Calculated properties

Measurements on VN (face centred cubic, Fm-3m) find a formation enthalpy of -218 kJ/mol. With AM05, we obtain for WC-type VN (P-6m2) (remark: doubtful: it includes the strain energy of another functional's geometry) a formation energy from the elements of -1.31 eV atom⁻¹.

With TPSS, we obtain for perovskite-type Mn$_4$C (Pm-3m) (-3% (111) biaxial strain, out-of-plane dimension fixed) (remark: doubtful) a net spin moment of 0.10 Bohr magnetons per atom.